{"formula": "calcium manganese boride CaMnB4", "sg": "Cmmm, orthorhombic", "xc": "r2SCAN", "interband ε2 (0.5 eV)": 18, "interband ε2 (0.75 eV)": 19, "interband ε2 (1 eV)": 10, "interband ε2 (1.25 eV)": 13, "interband ε2 (1.5 eV)": 15, "interband ε2 (2 eV)": 21}
{"formula": "NiRhAu2", "sg": "P4mm", "xc": "r2SCAN", "formation energy [eV per atom]": 0.07}
{"formula": "calcium ruthenium arsenide CaRu6As4", "sg": "P-6m2, hexagonal", "xc": "r2SCAN", "electrons per atom (filled shells, Ru 4d)": 7.4, "band centre from the Fermi level (filled shells, Ru 4d) [eV]": -2.35, "electrons per atom (filled shells, As 4s)": 1.5, "band centre from the Fermi level (filled shells, As 4s) [eV]": -12.17, "electrons per atom (filled shells, As 4p)": 3.4, "band centre from the Fermi level (filled shells, As 4p) [eV]": -4.65}
{"formula": "La3Ni2Sn3 intermetallic", "sg": "Cmcm, orthorhombic", "xc": "r2SCAN", "field gradient Vzz (Ni) [×10²¹ V/m²]": 1.90, "field gradient's asymmetry (Ni)": 0.40, "quadrupole coupling size (Ni) [MHz]": 7.45, "highest NQR line (Ni) [MHz]": 3.83}
{"formula": "Ti4PtBi2", "sg": "I4/mcm", "xc": "r2SCAN", "mean spins with what they induce (Ti) [μB]": 1}
{"formula": "Y2NiAu intermetallic", "sg": "P21/m, monoclinic", "xc": "r2SCAN", "remark": "metallic, and in good metals electrons carry most of the heat", "bulk over shear modulus": 3.77, "longitudinal sound speed [km/s]": 3.78, "transverse sound speed [km/s]": 1.68, "mean sound speed [km/s]": 1.89, "Debye temperature [K]": 201, "minimum lattice thermal conductivity [W/(m K)]": 0.51}
{"formula": "C4H3N3O4Zn", "sg": "Pca21, orthorhombic", "xc": "r2SCAN+rVV10 shifted to the HSE06 gap", "refractive index at 589 nm (along a)": 2.02, "refractive index at 589 nm (along b)": 1.76, "refractive index at 589 nm (along c)": 1.86}
{"formula": "yttrium magnesium tin nitride Y2MgSnN", "sg": "P4/mmm, tetragonal", "xc": "r2SCAN", "states at the Fermi level [per eV per atom]": 0.39}
{"formula": "C15H17N3O2", "sg": "P21, monoclinic", "xc": "r2SCAN+rVV10 shifted to the HSE06 gap", "refractive index at long wavelengths": 1.74, "electronic permittivity": 3.04, "refractive index at 589 nm": 1.78, "birefringence at long wavelengths": 0.241, "birefringence at 589 nm": 0.278, "Abbe number": 26}
{"formula": "C8H7FO3", "sg": "C2, monoclinic", "xc": "r2SCAN+rVV10", "bulk over shear modulus": 2.84, "longitudinal sound speed [km/s]": 3.99, "transverse sound speed [km/s]": 1.95, "mean sound speed [km/s]": 2.19, "Debye temperature [K]": 309, "minimum lattice thermal conductivity [W/(m K)]": 0.98}
{"formula": "calcium copper silicide CaCu4Si2", "sg": "Cmmm, orthorhombic", "xc": "r2SCAN", "electrons per atom (filled shells, Cu 3d)": 9.7, "band centre from the Fermi level (filled shells, Cu 3d) [eV]": -3.39, "electrons per atom (filled shells, Si 3p)": 3.6, "band centre from the Fermi level (filled shells, Si 3p) [eV]": -3.44}
{"formula": "Ti3Ni5 intermetallic", "sg": "Ibam, orthorhombic", "xc": "r2SCAN", "unscreened plasma energy of free electrons [eV]": 2.51, "least unscreened plasma energy over polarisations [eV]": 2.14, "lowest plasmon [eV]": 13.55, "sunlight absorbed by an opaque piece [%]": 44, "daylight through a 10 nm film [%]": 16, "width of hyperbolic range [eV]": 0.00}